Simulation summary

Stillinger-Weber (force field) run on Cd4HgSeTe4 in No. 8 finished: bulk modulus B = 44 GPa
MACE-MPA-0 (machine-learned potential) run on CoNiPtCu4 in C2/c finished: bulk modulus B = 159 GPa
PET-OMAD-S (machine-learned potential) run on TaNb2Mo5C8 in No. 6 finished: bulk modulus B = 304 GPa
DFT (PBEsol) run on Cd3Zn2Te4Se in Cm finished: bulk modulus B = 46 GPa
PET-OMAD-S+D3(BJ) (machine-learned potential) run on Al2Se5 in No. 12 finished: bulk modulus B = 31 GPa
PET-OMAD-S (machine-learned potential) run on Zr2AlSi2 in C2/c finished: bulk modulus B = 124 GPa
DFT (PBEsol) run on Ta3NbNi2Si4 in No. 8 finished: bulk modulus B = 227 GPa
DFT (PBEsol) run on Pd3Ag2Sn in No. 10 finished: bulk modulus B = 152 GPa
MACE-MPA-0 (machine-learned potential) run on SnPbHgO2Cl2 in No. 8 finished: bulk modulus B = 23 GPa
DFT (PBEsol) run on Fe5Al4Si in No. 123 finished: bulk modulus B = 202 GPa
DFT (PBEsol) run on HfMoO5 in No. 15 (remark: doubtful: it relaxed to a cell whose proportions differ from the given one's by over 8%) finished: bulk modulus B = 39 GPa
DFT (PBEsol) run on CdSn4Te5 in No. 139 finished: bulk modulus B = 48 GPa